Computed values

compound, space group, case, theory, theoretical E_gap [eV]
TlYS2, R3m, -, HSE06, 2.1
La-Pd-Ga compound La₂PdGa, P4/mmm, -, HSE06, 0.0
In4P3Sb, P-43m, -, r2SCANh, 0.8
Na2CdSTe, P3m1, +3.38% shear strain between [1-100] and [0001], rVV10, 1.1
SiZrCN, R3m, on the lattice of AlZrCN, HSE06, 0.0
AgSiP, R3m, -, DD-r2SCANH, 1.4
Na₂AuCl (sodium gold chloride), Fm-3m, -, HSEsol, 2.0
Ni₉In₂Sb (nickel indium antimonide), P-3m1, -, PBEsol+SOC, 0.0